AlZn₆Cu₂ in #12 / r2SCAN / N(EF) 0.27 per eV per atom